Simulation summary

Crystal; Symmetry; Case; Functional; Remark; Result
TiMn2S6; -; free-standing 2D crystal; hybrid DFT (HSE06); -; electron affinity 5.28 eV
Fr2Te3(110) surface; Cmc2_1, no. 36; 20.8 Å film; r2SCAN+D4; -; ionization energy 4.06 eV
MgZn5S2Se4; Cm, no. 8; -; hybrid DFT (HSE06); -; volume 22.5 Å³/atom
RbK2Bi; Fm-3m, no. 225; barium-on-rubidium substitution, 1 in 8; DFT (PBEsol); -; "lattice constant a 8.691 Å; mean distance from the doped site to its 8 nearest neighbours 3.704 Å; change in volume per atom 2.551 %"
MnAl; Pm-3m, no. 221; germanium-on-manganese substitution, 1 in 16; hybrid DFT (HSE06); -; "density of states within about 0.4 eV of the Fermi level 0.324 states/eV per atom; spin polarisation near the Fermi level -49.20 %; net spin moment of the cell 54.62 μB; largest spin moment on one atom 4.047 μB"
CrPdAgAu; Pmmm, no. 47; -; DFT (PBEsol); -; net moment 1.03 μB/atom
Rh4Pt5; -; (110) film, about 12 Å thick ({100} on the underlying cubic axes); hybrid DFT (HSE06); -; work function 5.56 eV
YCd2SbO6; R3; neutral Cd vacancy (site 2 of 2), 40-atom cell; r2SCAN+D3(BJ)-ATM; -; "net spin moment of the cell 2 μB; largest spin moment on one atom 0.205 μB"
Cs2Rb2K4Pd3PtTe8; P1, no. 1; -; SCAN+rVV10; doubtful: it includes the strain energy of another functional's geometry; energy of mixing from CsRbK2Pt2Te4 and CsRbK2Pd2Te4 in the C2 structure 1.051 meV/atom
Ag2PbSnCl6; R3, no. 146; neutral missing chlorine atom (site 1 of 2), 30-atom cell, from the pure elements; DFT (r2SCAN); -; defect formation energy 3.08 eV
Ge3Si2C; Cm, no. 8; -; DFT (LDA); -; density of states within about 0.4 eV of the Fermi level 0.096 states/eV per atom
TiSn3NbS10; P3m1, no. 156; neutral missing sulfur atom (site 8 of 10), 45-atom cell, from the pure elements; rVV10; -; defect formation energy 1.87 eV
Ti6Pb2O; P-3m1; -; DFT (PBEsol); -; volume 16.1 Å³/atom
Co2AuSe4; I41/amd; Te substituting for Se, 1 in 16; PET-OMat-S (machine-learned potential); -; substitution energy 0.23 eV
MgCu2SnSe4; I-4; Pb substituting for Sn, 1 in 4; hybrid DFT (HSE06); -; substitution energy 0.79 eV
Ti3AlC2; P6_3/mmc, no. 194; antimony-on-titanium substitution (3-fold site), 1 in 24; hybrid DFT (HSE06); -; density of states within about 0.4 eV of the Fermi level 0.242 states/eV per atom